Simulation summary

* rutile GeO2 (P42/mnm, no. 136), substitutional Tc on the Ge site, charge 0, spin 3/2, about D2h symmetry, nucleus: Ge with 6 O at 1.86 to 1.91 Å, 3.46 Å from the atom with the most spin, mean of 4 alike: HSE (remark: the isotropic part lacks core polarization) ⁷³Ge hyperfine principal value A_1 (ordered by increasing magnitude) -1.52 MHz, principal HFCC A(⁷³Ge), intermediate in magnitude -1.52 MHz, principal ⁷³Ge HFCC of greatest magnitude -1.92 MHz